the aqueous cleavage of the Sn-O bond of Sn(OH)3-OSn(OH)3 (a cluster model of SnO2) by acid hydrolysis with H3O⁺, 2 further explicit waters, etchant at 1 mol/L, hydrolysis by ωB97M-V/SMD//B3LYP-D4 (remark: this method missed its lab check; includes the metal's uptake of water; the metal may hold too few waters; forms with a further bridge, which can be much lower, were left out) => ΔE_elec(TS, Sn–O cleavage) vs. separated reactants -110.8 kJ/mol